We ran ωB97X-D3(BJ) on gaseous Mo(CO)4(NMe3) (name: tetracarbonyl(trimethylamine)molybdenum) and found that its shortest Mo-C distance (center to ligand) is 1.921 Å, its longest Mo-C distance (center to ligand) is 2.039 Å, its Mo-N distance is 2.313 Å, its smallest C-Mo-C angle is 86 degrees, its largest C-Mo-C angle is 170 degrees and its smallest C-Mo-N angle is 94 degrees.
We ran r2SCAN on HSE06 geometries on the Mg_{Si}–H_{i} complex in beta-trisilicon tetranitride (No. 176) (charge 0, spin 1/2, about Cs symmetry, nucleus: Si with 4 N at 1.71 to 1.73 Å, 1.73 Å from the atom with the most spin) and found that its net spin on the atom (in its Voronoi cell) is 0.003 electrons.
When SnO2:S (P42/mnm, 3.12% of the O sublattice, [S] = 1.7×10²¹ cm⁻³) (periodic array of neutral dopants, at the undoped r2SCAN lattice, site symmetry m, no spin-orbit coupling) is calculated with TASK on r2SCAN geometries (remark: not checked against measurements; another form is close in energy, and other methods may prefer it; the valence band edge is ill-defined), the shift on doping of the lowest level into which the valence band edge splits is -0.172 eV, the spectral weight of the lowest level into which the valence band edge splits is 68 %, the shift on doping of the second-lowest level into which the valence band edge splits is 0.440 eV and the spectral weight of the second-lowest level into which the valence band edge splits is 22 %.
We ran optB88-vdW on rev-vdW-DF2 geometries on an ordered monolayer of the phosphonic acid C6H6F9O3P (R-PO(OH)2 → RPO3H* + ½ H2, R = 1H,1H,2H,2H-perfluorohexyl) on clean Mo(110) single-crystal surface (remark: not checked against measurements; a small difference, which magnifies errors) and found that its reaction energy per added molecule (on going from 2.38 to 2.86 per nm², negative if favourable) is -3.4 eV and its reaction energy per added molecule (on going from 2.86 to 3.58 per nm², negative if favourable) is -3.6 eV.
We ran ωB97X-V on the transition structure for the gas-phase addition of MoCl5 to the CH2SiH2CH2SiH2 ring to form Mo(CH2SiH2CH2SiH2Cl)Cl4 (doublet path; second reactant: a molecular model of a carbosilane ring of two Si; surface modeled: a low-k organosilicate) and found that its Mo-Cl distance (breaking bond) is 2.48 Å, its Mo-Cl Mayer bond order (breaking bond) is 0.71, its Si-C distance (breaking bond) is 2.20 Å, its Si-C Mayer bond order (breaking bond) is 0.51, its Mo-C distance (forming bond) is 2.26 Å and its Mo-C Mayer bond order (forming bond) is 0.73.
We ran LDA on polar orthorhombic (Pca21) Hf0.5Zr0.5O2 with uncompensated vacancies on 1.56% of the O sites ((001) film at 0% biaxial strain, one quasi-random Hf16Zr16O63 cell, single domain, axis 1 the long one and 3 along the polarization as counted from fluorite) (remark: not checked against measurements) and found that its piezoelectric constant d33,f of a clamped film (along its normal) is -4.92 pm/V.
We ran transition-state theory on r2SCAN+rVV10 on the reaction O-H* + MoO2Cl2 → O-MoO2Cl* + HCl at a full inhibitor layer of (dimethylamino)trimethylsilane (bound by SiMe3(NMe2) + H* → SiC3H9* + C2H7N; 3.0 per nm²) on hydroxylated monoclinic ZrO2(-111) with 4.5 bridging OH nm⁻² (at a gas pressure of 10 Pa, in a 1.33 nm² simulation cell) (remark: not checked against measurements; from a constrained structure, not a true saddle; the top may be a constrained point on the way into the layer; with estimated vibrations) and found that its log10 of the net rate per site in s⁻¹, ignoring competing reactions (250 °C) is -10.0, its log10 of the net rate per site in s⁻¹, ignoring competing reactions (400 °C) is -8.1 and its log10 of the net rate per site in s⁻¹, ignoring competing reactions (550 °C) is -6.8.
When the gas-phase reaction MoO2Cl2(thf) → MoO2Cl2 + THF (thf: tetrahydrofuran) is calculated with r2SCAN-D4//PBE0-D3(BJ) (remark: this method missed its lab check), the bond dissociation enthalpy at 298 K is 48.1 kJ/mol.
We ran GGA-PBEsol on the Σ3 (112)[1-10] symmetric tilt grain boundary in diamond-cubic Si (remark: from thin grains and few k-points, so it can be tenths of an eV off; a lower structure may exist; the cell has a built-in field) and found that its highest occupied level relative to the bulk valence band maximum is -0.17 eV and its lowest empty level relative to the bulk conduction band minimum is 0.16 eV.
When a Zn atom (bonded to 5 O; 3.52 Å from the defect) at an O vacancy holding one H (charge -1; as H on metal; the missing O was bonded to 2 In and 2 Ga; nearest metals Ga at 2.0 Å, In at 2.1 Å, In at 2.2 Å, Ga at 2.2 Å and In at 3.5 Å) in In-Ga-Zn oxide (amorphous, 3:2:1 metal atomic ratio) is calculated with r²SCAN (remark: such values missed their lab check; a learned potential made the glass; metals trap two of the electrons, and in HSE06 such forms are almost never as stable as charge +1), the quadrupole coupling C_Q of ⁶⁷Zn is -12.7 MHz and the field-gradient asymmetry η is 0.74.
We ran one-shot HSE06 on r2SCAN+rVV10 orbitals and geometries on a free-standing cubic (P-43m) HfO2(111) slab with 3 cation layers (adsorbate-free, no symmetry breaking allowed) (remark: this method missed its lab check; keeps its phase only while its symmetry is held; the k-mesh can miss a band edge) and found that its ionisation energy (from the bulk band edge, face with the higher vacuum level) is 8.43 eV and its ionisation energy (from the bulk band edge, face with the lower vacuum level) is 8.40 eV.
We ran RPBE on rescaled PBEsol geometries on a freestanding (110) thin film (t = 1.4 nm) of CoAl (cobalt monoaluminide) (No. 221) (number of atomic layers N = 7) (remark: not checked against measurements) and found that its excess energy over the bulk crystal (0 K) is 0.204 eV/atom and its excess energy per nominal surface area (0 K) is 1.96 J/m².